Calculated properties

HSE06+D3(BJ)//r2SCAN+rVV10 gives a 2-atom Ni cluster adsorbed on Si(111) whose top Si atoms each carry one CH₃ (most stable structure located, not reacted with the substrate) (remark: the same calculation in r2SCAN+rVV10 missed its lab check; an atom lies within the surface; may include a change of the surface itself; includes the cost of raising sunken adatoms to the surface) a binding energy per atom relative to isolated adatoms (positive = bound) of -0.74 eV and a ΔE for detaching one adatom to infinite separation on the surface of -1.49 eV.

r2SCAN+rVV10 gives a cluster of 2 Ni atoms on Ru(0001) precovered with 0.25 ML of O at hcp sites in a (2×2) pattern (most stable structure located, not reacted with the substrate) (remark: this method missed its lab check; the slab's magnetism may be an artefact) a binding energy per atom relative to isolated adatoms (positive = bound) of 0.28 eV, a ΔE for detaching one adatom to infinite separation on the surface of 0.56 eV, a ΔE per atom relative to bulk metal of 1.11 eV and a binding energy per atom relative to free atoms (positive = bound) of 3.74 eV.

r2SCAN+rVV10 predicts that a 3-atom Ni cluster on bare Ta-terminated θ-TaN(0001) (most stable structure located, not reacted with the substrate) (remark: this method missed its lab check; the program warned about an electronic state; the slab's magnetism may be an artefact) has a binding energy per atom relative to isolated adatoms (positive = bound) of 0.05 eV, a ΔE for detaching one adatom to infinite separation on the surface of 0.14 eV, a ΔE per atom relative to bulk metal of -0.16 eV and a binding energy per atom relative to free atoms (positive = bound) of 5.01 eV.

r2SCAN+rVV10 predicts that a 3-atom Mo cluster on β-Si3N4(0001) with 6.0 Si-H and 6.0 NH per nm² (lowest form found, including any reaction with the surface) (remark: this method missed its lab check; it reacts with the surface, and a lower structure may well be missing) has a binding energy per atom relative to isolated adatoms (positive = bound) of 2.37 eV, a ΔE per atom relative to bulk metal of 2.73 eV and a binding energy per atom relative to free atoms (positive = bound) of 3.26 eV.

PBEsol gives Mo_2 cluster supported on a MoSe₂ monolayer (most stable structure located, not reacted with the substrate) (remark: the same calculation in r2SCAN+rVV10 missed its lab check; rests on an intact structure that is metastable against reacting with the surface) a binding energy per atom relative to isolated adatoms (positive = bound) of 1.72 eV, a ΔE for detaching one adatom to infinite separation on the surface of 3.45 eV, a ΔE per atom relative to bulk metal of 4.12 eV and a binding energy per atom relative to free atoms (positive = bound) of 3.00 eV.

RPBE predicts that Pd_4 cluster on TiN(111) with NH at 100% of the next-layer N sites (most stable structure located, not reacted with the substrate) (remark: the same calculation in r2SCAN+rVV10 missed its lab check; an idealized termination) has a binding energy per atom relative to isolated adatoms (positive = bound) of 1.03 eV, a ΔE for detaching one adatom to infinite separation on the surface of 1.70 eV, a binding energy per atom relative to free atoms (positive = bound) of 1.56 eV and a splitting energy into 2-atom + 2-atom adsorbed clusters of 2.70 eV.

r2SCAN+rVV10 gives Co_5 on the α-cristobalite SiO₂(101) surface, surface F concentration 4.9 nm⁻² (most stable structure located, not reacted with the substrate) (remark: this method missed its lab check; rests on an intact structure that is metastable against reacting with the surface) a binding energy per atom relative to isolated adatoms (positive = bound) of 2.10 eV, a ΔE for detaching one adatom to infinite separation on the surface of 3.06 eV, a binding energy per atom relative to free atoms (positive = bound) of 2.38 eV and a splitting energy into 3-atom + 2-atom adsorbed clusters of 3.55 eV.

HSE06+D3(BJ)//r2SCAN+rVV10 gives a 6-atom ruthenium nucleus on the clean α-Al₂O₃(0001) surface (most stable structure located, not reacted with the substrate) (remark: the same calculation in r2SCAN+rVV10 missed its lab check; the flat form isn't level) a binding energy per atom relative to isolated adatoms (positive = bound) of 2.00 eV, a binding energy per atom relative to free atoms (positive = bound) of 3.65 eV and a splitting energy into 4-atom + 2-atom adsorbed clusters of 3.08 eV.

PBEsol predicts that a 3-atom iridium nucleus on the clean monoclinic HfO₂(1̄11) surface (most stable structure located, not reacted with the substrate) (remark: the same calculation in r2SCAN+rVV10 missed its lab check; rests on an intact structure that is metastable against reacting with the surface) has a binding energy per atom relative to isolated adatoms (positive = bound) of 1.90 eV, a ΔE for detaching one adatom to infinite separation on the surface of 3.03 eV, a ΔE per atom relative to bulk metal of 2.97 eV and a binding energy per atom relative to free atoms (positive = bound) of 5.41 eV.

PBEsol predicts that an adsorbed rhodium cluster of 2 atoms on the clean W-terminated WC(0001) surface (most stable structure located, not reacted with the substrate) (remark: the same calculation in r2SCAN+rVV10 missed its lab check) has a binding energy per atom relative to isolated adatoms (positive = bound) of 0.05 eV, a ΔE for detaching one adatom to infinite separation on the surface of 0.09 eV, a ΔE per atom relative to bulk metal of -0.11 eV and a binding energy per atom relative to free atoms (positive = bound) of 6.78 eV.

PBEsol gives 3-atom copper cluster on the (0001) surface of titanium (most stable structure located, not reacted with the substrate) (remark: the same calculation in r2SCAN+rVV10 missed its lab check; the program warned about an electronic state; the slab's magnetism may be an artefact) a binding energy per atom relative to isolated adatoms (positive = bound) of 0.16 eV, a ΔE for detaching one adatom to infinite separation on the surface of 0.25 eV, a ΔE per atom relative to bulk metal of 0.03 eV and a binding energy per atom relative to free atoms (positive = bound) of 4.04 eV.

r2SCAN+rVV10 predicts that 6-atom titanium cluster on the (111) surface of copper (most stable structure located, not reacted with the substrate) (remark: this method missed its lab check; a larger cell may hold a lower, longer shape) has a binding energy per atom relative to isolated adatoms (positive = bound) of 0.56 eV, a ΔE for detaching one adatom to infinite separation on the surface of 0.77 eV, a ΔE per atom relative to bulk metal of 0.91 eV, a binding energy per atom relative to free atoms (positive = bound) of 3.96 eV, a splitting energy into 4-atom + 2-atom adsorbed clusters of 1.22 eV and a splitting energy into 3-atom + 3-atom adsorbed clusters of 0.75 eV.

PBEsol gives 4-atom Ir cluster on the Ir(111) surface (most stable structure located, not reacted with the substrate) (remark: the same calculation in r2SCAN+rVV10 missed its lab check; a larger cell may hold a lower, longer shape) a binding energy per atom relative to isolated adatoms (positive = bound) of 0.78 eV, a ΔE for detaching one adatom to infinite separation on the surface of 1.02 eV, a ΔE per atom relative to bulk metal of 1.47 eV, a binding energy per atom relative to free atoms (positive = bound) of 6.91 eV and a splitting energy into 2-atom + 2-atom adsorbed clusters of 1.39 eV.

RPBE predicts that Mo_6 on clean tetragonal W₂N(001) (β-Mo₂N structure) (most stable structure located, not reacted with the substrate) (remark: the same calculation in r2SCAN+rVV10 missed its lab check; rests on an intact structure that is metastable against reacting with the surface; the surface is metastable, as it has a lower form) has a binding energy per atom relative to isolated adatoms (positive = bound) of 0.73 eV, a ΔE for detaching one adatom to infinite separation on the surface of 0.87 eV, a ΔE per atom relative to bulk metal of 1.10 eV, a binding energy per atom relative to free atoms (positive = bound) of 4.55 eV, a splitting energy into 4-atom + 2-atom adsorbed clusters of 1.22 eV and a splitting energy into 3-atom + 3-atom adsorbed clusters of 1.61 eV.

PBEsol predicts that 5-atom copper cluster on the (111) surface of silver (most stable structure located, not reacted with the substrate) (remark: the same calculation in r2SCAN+rVV10 missed its lab check) has a binding energy per atom relative to isolated adatoms (positive = bound) of 0.45 eV, a ΔE for detaching one adatom to infinite separation on the surface of 0.68 eV, a ΔE per atom relative to bulk metal of 0.87 eV, a binding energy per atom relative to free atoms (positive = bound) of 3.20 eV and a splitting energy into 3-atom + 2-atom adsorbed clusters of 1.11 eV.

rev-vdW-DF2 gives the clean GaN(101̄0) surface with an adsorbed Sb_2 cluster (most stable structure located, not reacted with the substrate) (remark: the same calculation in r2SCAN+rVV10 missed its lab check) a binding energy per atom relative to isolated adatoms (positive = bound) of 0.78 eV, a ΔE for detaching one adatom to infinite separation on the surface of 1.56 eV and a binding energy per atom relative to free atoms (positive = bound) of 3.23 eV.

PBEsol predicts that the clean AlN(101̄0) surface with an adsorbed Mo_4 cluster (most stable structure located, not reacted with the substrate) (remark: the same calculation in r2SCAN+rVV10 missed its lab check; the flat form isn't level) has a binding energy per atom relative to isolated adatoms (positive = bound) of 1.87 eV, a ΔE for detaching one adatom to infinite separation on the surface of 2.38 eV, a ΔE per atom relative to bulk metal of 2.31 eV, a binding energy per atom relative to free atoms (positive = bound) of 4.81 eV and a splitting energy into 2-atom + 2-atom adsorbed clusters of 1.73 eV.

r2SCAN+rVV10 gives the clean TiC(100) surface with an adsorbed Rh_2 cluster (most stable structure located, not reacted with the substrate) (remark: this method missed its lab check) a binding energy per atom relative to isolated adatoms (positive = bound) of 0.39 eV, a ΔE for detaching one adatom to infinite separation on the surface of 0.77 eV, a ΔE per atom relative to bulk metal of 1.24 eV and a binding energy per atom relative to free atoms (positive = bound) of 4.54 eV.

PBEsol predicts that a 3-atom Ti cluster on bare GaAs(110) (lowest form found, including any reaction with the surface) (remark: the same calculation in r2SCAN+rVV10 missed its lab check; an atom lies within the surface; it reacts with the surface, and a lower structure may well be missing) has a binding energy per atom relative to isolated adatoms (positive = bound) of 1.06 eV, a ΔE per atom relative to bulk metal of 0.32 eV and a binding energy per atom relative to free atoms (positive = bound) of 5.50 eV.

r2SCAN+rVV10 predicts that a cluster of 3 gold atoms on an octahedrally coordinated (1T) HfS₂ monolayer (most stable structure located, not reacted with the substrate) (remark: this method missed its lab check; rests on an intact structure that is metastable against reacting with the surface) has a binding energy per atom relative to isolated adatoms (positive = bound) of 0.99 eV and a ΔE for detaching one adatom to infinite separation on the surface of 1.51 eV.

RPBE gives 3-atom platinum cluster on the (110) surface of tungsten (most stable structure located, not reacted with the substrate) (remark: the same calculation in r2SCAN+rVV10 missed its lab check) a binding energy per atom relative to isolated adatoms (positive = bound) of 0.02 eV, a ΔE for detaching one adatom to infinite separation on the surface of 0.10 eV, a ΔE per atom relative to bulk metal of -1.08 eV and a binding energy per atom relative to free atoms (positive = bound) of 5.91 eV.

PBEsol predicts that 2-atom gold cluster on the (110) surface of molybdenum (most stable structure located, not reacted with the substrate) (remark: the same calculation in r2SCAN+rVV10 missed its lab check) has a binding energy per atom relative to isolated adatoms (positive = bound) of 0.04 eV, a ΔE for detaching one adatom to infinite separation on the surface of 0.09 eV, a ΔE per atom relative to bulk metal of -0.38 eV and a binding energy per atom relative to free atoms (positive = bound) of 4.12 eV.

r2SCAN+rVV10 gives Cu_2 cluster on graphene (most stable structure located, not reacted with the substrate) (remark: this method missed its lab check) a binding energy per atom relative to isolated adatoms (positive = bound) of 1.04 eV, a ΔE for detaching one adatom to infinite separation on the surface of 2.07 eV, a ΔE per atom relative to bulk metal of 2.48 eV and a binding energy per atom relative to free atoms (positive = bound) of 1.66 eV.

r2SCAN+rVV10 predicts that 2-atom rhodium cluster on the (110) surface of tantalum (most stable structure located, not reacted with the substrate) (remark: this method missed its lab check) has a binding energy per atom relative to isolated adatoms (positive = bound) of -0.09 eV, a ΔE for detaching one adatom to infinite separation on the surface of -0.17 eV, a ΔE per atom relative to bulk metal of -0.88 eV and a binding energy per atom relative to free atoms (positive = bound) of 6.67 eV.